Computed values

Within PBEsol, Na2Si2Se5 (Cmcm) (-2.25% biaxial strain in the (100) plane, other dimensions held) is found to have an electron effective mass of 0.66 m_e.
Ga₂AlP₂N (P3m1) was studied in mBJ, where its electron effective mass equals 0.22 m_e.
Within r2SCAN, Cd₃HgTe₄ (R3m) is found to have an electron effective mass of 0.05 m_e.
Within RPBE, Na₃Li₃As₂ (P3m1) is found to have an electron effective mass of 0.10 m_e.